Calculated properties

MACE-MPA-0+D3(BJ) (machine-learned potential) predicts that Cu2 S1 Sc2 Se1 Te2 (C2) has a Hill-averaged shear modulus G<sub>H</sub> of 32.30 GPa, a Young's modulus (Voigt–Reuss–Hill average) of 82.46 GPa, an isotropic Poisson ratio (VRH) of 0.277, an isotropic aggregate V<sub>P</sub> of 4.263 km/s, an aggregate shear-wave velocity V<sub>S</sub> of 2.369 km/s and a θ<sub>D</sub>^el of 284.5 K. SevenNet-l3i5 (machine-learned potential) predicts that Ta1 Ti1 W2 (Pmmm) has a Hill-averaged shear modulus G<sub>H</sub> of 47.70 GPa, a Young's modulus (Voigt–Reuss–Hill average) of 133.2 GPa, an isotropic Poisson ratio (VRH) of 0.397, an isotropic aggregate V<sub>P</sub> of 4.331 km/s, an aggregate shear-wave velocity V<sub>S</sub> of 1.791 km/s and a θ<sub>D</sub>^el of 236.3 K. GGA-PBEsol predicts that Mg2 Ni1 O3 (Immm) has a Hill-averaged shear modulus G<sub>H</sub> of 112.0 GPa, a Young's modulus (Voigt–Reuss–Hill average) of 277.1 GPa, a maximum site-projected spin moment of 1.450 Bohr magnetons, an isotropic Poisson ratio (VRH) of 0.237, an isotropic aggregate V<sub>P</sub> of 8.314 km/s and an aggregate shear-wave velocity V<sub>S</sub> of 4.878 km/s. PET-OMAD-S (machine-learned potential) predicts that Lu2 Mg1 O6 Ti1 (R-3) has a Hill-averaged shear modulus G<sub>H</sub> of 64.84 GPa, a Young's modulus (Voigt–Reuss–Hill average) of 166.5 GPa, a single-crystal elastic constant C11 of 233.5 GPa, a single-crystal elastic constant C12 of 108.3 GPa, a single-crystal elastic constant C13 of 68.50 GPa and a single-crystal elastic constant C33 of 207.4 GPa.